First-principles data

At the PET-OMat-S (machine-learned potential) level, sodium chloride (NaCl3) (R-3m) (-1% axial strain in the [1-100] direction) shows a volume of 30.6 Å³/atom. At the r²SCAN level, yttrium iridium boride (Y2Ir6B) (Fm-3m) ((001) plane strained biaxially by +1%) shows a volume of 15.5 Å³/atom. At the vdW-DF2 level, barium sulfide (BaS6) (C2/c) shows a computed smallest direct gap of 1.007 eV. According to SevenNet-l3i5 (machine-learned potential), VAu intermetallic (P4/mmm) (-1.5% axial strain in the [001] direction) has an energy relative to the unstrained cell of 0.670 meV/atom and a uniaxial stress, positive in tension of -0.859 GPa.